Calculated properties

LDA on PBEsol geometries gives amorphous ZrN (melt-quenched) (remark: a learned potential made the glass) a density of states at the Fermi level of 0.37 states/(eV atom) and an energy above the Fm-3m crystal of 0.551 eV/atom. GGA-PBEsol gives amorphous Ru65B35 (melt-quenched) (remark: a learned potential made the glass) a density of states at the Fermi level of 0.74 states/(eV atom). RPBE on rescaled r2SCAN geometries predicts that a free-standing 0.72 nm thick (100) film of Cu (Fm-3m) (4 atomic layers, with 7.8 N atoms/nm² adsorbed in an ordered layer on the top face) has a density of states at the Fermi energy per conductor atom of 0.277 states/(eV atom). LDA on PBEsol geometries predicts that random vacancies on the C sublattice of titanium monocarbide (TiC) (Fm3̄m) (6% of C sites, equivalent to 2.9 per 100 total lattice sites) has a density of states at the Fermi level of 0.17 states/(eV atom).